According to PBEsol on HSE06 geometries, a vacancy of In in InGaZnO4 (space group P2/m) (Ga and Zn ordered in rows, charge -2, spin 1/2, on the In site with 6 O at a mean 2.19 Å, about Cs symmetry) has a net spin on all the Ga atoms of 0.00 electrons, a net spin on all the In atoms of -0.01 electrons, a net spin on all the O atoms of 0.95 electrons and a net spin on all the Zn atoms of 0.06 electrons. At the HSE06 hybrid DFT level, magnesium at the gallium position complexed with a vacancy on the nitrogen sublattice in GaN (charge state +1, total spin 1/2, point group approx. Cs) (remark: this charge is never the stable one) shows a net spin on all the Ga atoms of 0.55 electrons, a net spin on all the Mg atoms of 0.12 electrons and a net spin on all the N atoms of 0.33 electrons. At the r2SCAN on HSE06 geometries level, the oxygen self-interstitial in monoclinic Ga$_2$O$_3$ (-1 charge state, S = 1/2, near-Ci symmetry) (remark: this charge is never the stable one) shows a net spin on all the Ga atoms of -0.03 electrons and a net spin on all the O atoms of 1.03 electrons. According to PBEsol on HSE06 geometries, gallium at the silicon position complexed with an interstitial hydrogen atom in quartz (SiO$_2$) (space group P3$_2$21, No. 154) (-1 charge state, S = 1/2, symmetry close to C1) (remark: this charge is never the stable one) has a net spin on all the Ga atoms of 0.51 electrons, a net spin on all the H atoms of 0.00 electrons, a net spin on all the O atoms of 0.45 electrons and a net spin on all the Si atoms of 0.03 electrons. At the HSE06 hybrid DFT level, a vacancy of Ga next to a vacancy of P in zinc-blende GaP (space group F-43m) (charge +2, spin 1, about Cs symmetry) shows a net spin on all the Ga atoms of 0.19 electrons and a net spin on all the P atoms of 1.81 electrons.